First-principles data

Crystal; Space group; Method; Real part of the dielectric function at 633 nm; Imaginary part of the relative permittivity at 633 nm
hexagonal BaAg6Se4; P-6m2, hexagonal; r2SCAN meta-GGA; 11; 3.9
tetragonal TaNb14Ru; P4/mmm, tetragonal; r2SCAN meta-GGA; -3.7; 26
orthorhombic W3O8; Cmmm, orthorhombic; r2SCAN+U; 2.3; 1.3
hexagonal TiCuZn; P-6m2, hexagonal; r2SCAN meta-GGA; -11; 21
tetragonal Pt7GaGe2Bi2; I4/mmm, tetragonal; r2SCAN meta-GGA; 0.18; 23
hexagonal hafnium digermanide; P6222, hexagonal; r2SCAN meta-GGA; 1.6; 32
monoclinic Ba2Ag5Zn4; C2/m, monoclinic; r2SCAN meta-GGA; -10; 14
tetragonal AlTiN2; P4/mmm, tetragonal; r2SCAN meta-GGA; -2.2; 0.71
Ti4IrAg; P4/mmm; r2SCAN meta-GGA; 2.2; 27
monoclinic ordered La3SbTe0.5S1.5; C2/m, monoclinic; r2SCAN+rVV10; 4.1; 4.6
hexagonal ScAgIn; P-6m2, hexagonal; r2SCAN meta-GGA; -6.6; 16
cubic Nb6IrSb; Pm-3, cubic; r2SCAN meta-GGA; -8.7; 35